First-principles data

| Formula | Space group | System | Functional | Remark | Result |
|---|---|---|---|---|---|
| WAlO4 | Cmmm | Sb_W, site fraction 1/4 | PET-MAD-S 1.6 (machine-learned potential) | - | energy of substitution 2.31 eV |
| Ag2CdGeSeTe3 | Cm | - | SevenNet-0 (machine-learned potential) | - | lowest zone-center optical phonon frequency (negative if imaginary) 28.38 cm-1 |
| Se5S3 | P1 | - | HSE06+D3(BJ) | - | electron effective mass m* 0.32 m0 |
| Zn3Se2Te | P3m1 | neutral H_i, pure-element reservoirs, 48-atom supercell | SevenNet-l3i5 (machine-learned potential) | - | defect formation enthalpy ΔHf 0.96 eV |
| Mn5Co2(110) slab | C2/c | 7.9 Å thick film | PBEsol | doubtful | work function Φ 4.41 eV |
| AuCoS2 | P2/c | Hg substituting for Au, 1 in 8 | r²SCAN | - | cell length a 6.824 angstrom; b lattice parameter 3.368 angstrom; unit-cell parameter c 5.888 angstrom; average nearest-neighbor distance at the 2-coordinate dopant site 2.493 angstrom; ΔV_atom/V_atom 0.912 % |
| In3AsS2 | Immm | - | r²SCAN | - | density of states N(E) averaged over approximately EF ± 0.2 eV 0.251 states/eV per atom |
| LaYAuZn | F-43m | neutral Au_Zn, pure-element reservoirs, 32-atom supercell | r²SCAN | - | defect formation enthalpy ΔHf -1.14 eV |
| SrWGaO5 | C2/c | - | PBEsol | - | theoretical band-gap energy 0.00 eV |
| TiCrN | P4/nmm | - | PBEsol+DMFT | - | largest paramagnetic-state d-shell local moment at long times 0.219 μ_B; largest instantaneous d-shell moment m_inst 1.950 μ_B |
| Ti5Pd | P4/mmm | - | HSE06 | - | theoretical band-gap energy 0.00 eV |
| AgCu2 | - | (11-20)-oriented film, parent-cubic {211} orientation, thickness of about 8 Å, with replacement of the outermost silver by rhodium | r²SCAN | - | theoretical band-gap energy 0.00 eV |
| Pb2SnS2Te | P-3m1 | (10-10) surface, 14.8 Å film | HSE06 | - | theoretical smallest direct gap 1.490 eV |
| Sc4Ag2CuAl(11-20) slab | R-3m | 11.8 Å thick film | r2SCAN+D3(BJ)-ATM | - | work function Φ 3.74 eV |
| Ca5Ge3 | I4/mcm | Al_Ge (9-fold site), site fraction 1/12 | r2SCAN+SOC | - | density of states N(E) averaged over approximately EF ± 0.4 eV 0.406 states/eV per atom |
| LiRaAgAs2 | I-4m2 | neutral Ag_Li, pure-element reservoirs, 25-atom supercell | MS-B86bl | doubtful: it includes the strain energy of another functional's geometry | defect formation enthalpy ΔHf 1.17 eV |
| B4P3As | Amm2 | neutral Cu_i, 32-atom host supercell | r²SCAN | - | largest atomic shift in the host crystal 0.108 angstrom |
| ordered Cd0.8Hg0.2Se0.4Te0.6(010) slab | R3m | 6.7 Å thick film | PBEsol+D3(BJ) | - | theoretical smallest direct gap 1.459 eV |
| PtCu3 | C2/m | neutral V_Cu (site 3 of 3), 32-atom supercell, Cu-rich conditions | r²SCAN | - | defect formation enthalpy ΔHf 1.36 eV |
| Mg5La2Y(110) slab | I4/mmm | 12.9 Å thick film | MS-PBEl | doubtful: it includes the strain energy of another functional's geometry | γ_surf 0.83 J/m² |
| MgAgPdZn | Pmmm | - | PBEsol | - | ρ 8.232 g/cm³; mean nearest-neighbour distance 2.732 angstrom; mean Ag–neighbor distance (12 nearest neighbors) 2.799 angstrom; mean Pd–neighbor distance (12 nearest neighbors) 2.799 angstrom |
| NiAs-type BaO | P6_3/mmc | - | HSE06 | - | V/N 20.4 Å³ per atom |
| CaNi2SiAs(100) slab | I4mm | 4.0 Å thick film | PET-OMat-S (machine-learned potential) | - | γ_surf 1.04 J/m² |
| Ti2RuRh | Fm-3m | neutral V_Ti, 32-atom host supercell | r2SCAN+rVV10 | doubtful | density of states N(E) averaged over approximately EF ± 0.4 eV 0.760 states/eV per atom |
| Pd2Ag5 | C2/m | neutral V_Ag (site 3 of 3), 28-atom host supercell | r2SCAN+SOC | - | density of states N(E) averaged over approximately EF ± 0.4 eV 0.264 states/eV per atom |
| LaTaO4 | Cmc21 | - | r2SCAN+rVV10 | - | theoretical largest gap near EF 3.832 eV; theoretical occupied-unoccupied gap 3.832 eV |
| Sr2CaMg3 | P4/mmm | (110) surface, 11.5 Å film | HSE06 | - | theoretical band-gap energy 0.00 eV |
| LiLa2RuO6 | P21/c | neutral La vacancy, 40-atom cell | HISS | not the ground state; doubtful | theoretical largest gap near EF 1.662 eV |
| Mg3AlB8 | P6/mmm | neutral Mg_Al, 48-atom host supercell | LDA (VWN) | - | density of states N(E) averaged over approximately EF ± 0.4 eV 0.204 states/eV per atom |
| RuNi3Cu2(11-20) slab | P3m1 | 3.8 Å thick film | HSE06 | doubtful: it includes the strain energy of another functional's geometry | γ_surf 1.71 J/m² |
| Ba2SnTe3(11-20) slab | P-3m1 | 11.9 Å thick film | HISS+SOC | - | theoretical smallest direct gap 1.473 eV |
| Hf4IrAs(101) slab | P4/mcc | 8.4 Å thick film | r2SCAN+rVV10 | - | density of states N(E) averaged over approximately EF ± 0.2 eV 0.822 states/eV per atom |